Simulation summary

Q: What does r2SCAN meta-GGA give for a Ga atom (bonded to 5 O; 3.93 Å from the defect) at an O vacancy (charge +2; the missing O was bonded to 3 In and 1 Ga; nearest metals Ga at 2.2 Å, In at 2.2 Å, In at 2.3 Å, In at 2.6 Å and Ga at 3.4 Å) in amorphous InGaZnO4 (remark: such values missed their lab check; a learned potential made the glass)?
A: The ⁷¹Ga quadrupole coupling C_Q (eQV_zz/h) is 7.9 MHz and the asymmetry parameter η of the electric field gradient tensor is 0.30.